Computed values

Crystal, Space group, System, Method, Remark, Defect formation energy [eV]
Ni8Fe4Y, C2/m, "neutral vacancy on the Ni sublattice (10-fold site), 26-atom supercell, elemental reference states", N12, doubtful: it includes the strain energy of another functional's geometry, 1.83
Ir4TiSc3, P4/mmm, "neutral vacancy on the Ti sublattice, 32-atom supercell, elemental reference states", PBEsol, -, 3.03
K2Ca2SbBi, P4mm, "neutral vacancy on the K sublattice (next to 1 Sb), 24-atom supercell, elemental reference states", r2SCAN, -, 2.39
Ta3WS7Se, Cm, "neutral N interstitial, 36-atom cell, from the pure elements", rVV10, -, 1.34
GaTl2LiF6, P-3m1, "neutral vacancy on the Tl sublattice, 30-atom supercell, elemental reference states", HSE06, -, 3.37
AlInMgO4, Cm, "neutral vacancy on the Al sublattice (4-fold site), 28-atom supercell, elemental reference states", r2SCAN, -, 11.55
WTa3, R-3m, "neutral Ta antisite on the W site, tungsten-rich, 32 atoms/cell", r2SCAN+SOC, doubtful: it includes the strain energy of another functional's geometry, 0.08
Be2H3BO5, P1, "neutral H vacancy (site 1 of 3), 33-atom cell, from the pure elements", SevenNet-l3i5+D3(BJ) (machine-learned potential), -, 3.14
Bi3ScSb2Te9, P3m1, "neutral interstitial Cu, 45-atom supercell, elemental reference states", MACE-MPA-0+D3(BJ) (machine-learned potential), -, 0.28
Y2PtZn3, Pmm2, "neutral Zn vacancy (next to 2 Pt and 1 Zn), 24-atom cell, from the pure elements", PBEsol, -, 1.26
VCuAl, I4mm, "neutral V vacancy, 27-atom cell, from the pure elements", OFR2, doubtful: it includes the strain energy of another functional's geometry, 1.77
Bi2FeBa3O9, P-3m1, "neutral vacancy on the O sublattice (next to 2 Bi), 30-atom supercell, elemental reference states", r2SCAN, -, 1.85
Cr4CoCuS8, F-43m, "neutral Cu self-interstitial, 28-atom supercell, elemental reference states", PET-OMat-S (machine-learned potential), -, 0.87
ReSrBa2O6, C2/m, "neutral interstitial Cu, 30-atom supercell, elemental reference states", r2SCAN, "doubtful: the cells may be in different spin or electronic states, so their differences needn't come from the stated change", 2.66
Ni7CoFe4, P-1, "neutral Fe antisite on the Ni site (site 4 of 4), 24-atom supercell, elemental reference states", r2SCAN, -, 0.01
Al4RhYGe2, R-3m, "neutral vacancy on the Ge sublattice, 32-atom supercell, elemental reference states", HSE06, doubtful: it includes the strain energy of another functional's geometry, 2.25
GaFeMn2, P4/mmm, "neutral Mn antisite on the Ga site, 32-atom supercell, elemental reference states", mBEEF, doubtful: it includes the strain energy of another functional's geometry, 0.32
GaFe7N2, Fm-3m, "neutral vacancy on the N sublattice, 40-atom supercell, elemental reference states", r2SCAN, -, 0.68
Ir2MgO6, P42/mnm, "neutral vacancy on the Mg sublattice, 36-atom supercell, elemental reference states", PBEsol, -, 6.59
Ir4Y2Ge3Si, P-4m2, "neutral vacancy on the Ir sublattice (site 1 of 3), 30-atom supercell, elemental reference states", N12, doubtful: it includes the strain energy of another functional's geometry, 2.02
InAuHf, I4/mmm, "neutral vacancy on the In sublattice, 30-atom supercell, elemental reference states", r2SCAN, -, 1.43
Mg2Nb2O7, P-1, "neutral Nb interstitial, 44-atom cell, from the pure elements", r2SCAN+D3(BJ)-ATM, -, 2.14
Cd8SSe7, P3m1, "neutral Se vacancy (site 1 of 7), 48-atom cell, from the pure elements", SevenNet-0 (machine-learned potential), -, 2.73
CuWTi2, P4/mmm, "neutral vacancy on the Ti sublattice, 32-atom supercell, elemental reference states", HSE06, doubtful: it includes the strain energy of another functional's geometry, 3.35